[r2SCAN] interstitial molecular H2 in amorphous In-Ga-Zn-O with In:Ga:Zn of 2:1:3 (remark: a learned potential made the glass; not checked against measurements): SD across sites bordering voids of the minimum one-step dissociation barrier of H2 to M–H and OH (charge state 0) = 0.20 eV, standard deviation of the lowest single-hop H2 migration barrier over void-adjacent sites in charge state 0 = 0.36 eV
[B3LYP-D4/C-PCM] second intermediate in the aqueous cleavage of the Si-O bond of Si(OH)2-O in the ring Si(OH)2O(SiH2O)4 (a cluster model of SiO2) by water (helped by H3PO4), 3 further explicit waters, etchant at 1 mol/L, associative path; at this point: adduct: length of the Si–O bond to the leaving group = 1.871 Å
[rev-vdW-DF2] Ir(PF3)3 adsorbed on the Ir(111) surface (remark: some starts fell apart, so it may be short-lived): net Bader charge of the adsorbate = 0.14 e, change in work function due to adsorption of one adsorbate per 1.61 nm² = -0.25 eV, maximum harmonic vibrational wavenumber of the adsorbate = 870 1/cm
[HSE06 on r2SCAN geometries] GaN (P63mc), ordered alloy with Al on 1 of 6 Ga sites, wurtzite structure, neutral Ga5AlN6 cell of symmetry P31m, in tension along [0001], other stresses relaxed (remark: on a coarse k-mesh that may miss the band edges): band gap at the r2SCAN peak stress (highest occupied to lowest unoccupied level, zero if the solute adds carriers) = 2.01 eV
[RPBE//rev-vdW-DF2] reaction Mo(OH)* + H* → Mo* + H2O* on Si-terminated Mo3Si(110) (remark: this method puts whole depositions too far uphill): energy change of the surface reaction, each species adsorbed on its own = 0.85 eV
[r2SCAN+rVV10 on rescaled r2SCAN geometries] TiN (Fm-3m), Cl trapped at a vacancy of Ti (remark: not checked against measurements; the small cell strains the interstitial, raising its energy): common logarithm of the vacancy content per matrix atom that puts half of the Cl in Cl–vacancy complexes at 100 °C = -38.3, common logarithm of the vacancy content per matrix atom that puts half of the Cl in Cl–vacancy complexes at 400 °C = -21.2, common logarithm of the vacancy content per matrix atom that puts half of the Cl in Cl–vacancy complexes at 800 °C = -13.2
[LC-ωPBE-D3(BJ)/SMD//B3LYP-D4] aqueous cleavage of the Si-N bond of Si(OH)2-NH in the ring Si(OH)2NH(SiH2NH)2 (a cluster model of silicon nitride) by HF with H3O⁺, 3 further explicit waters, etchant at 1 mol/L, its parts already together, associative path (remark: this method missed its lab check; no saddle was found, so a constrained structure stands in for it): relative Gibbs energy of TS3 (Si-N scission, 25 °C, separated reactants = 0) = -15.0 kJ mol⁻¹
[rev-vdW-DF2] bond scission in CHOH* yielding COH* + H* on hexagonal MoSi2(10-11) terminated by Si atoms (remark: not checked against measurements): energy change of the surface reaction, each species adsorbed on its own = 0.12 eV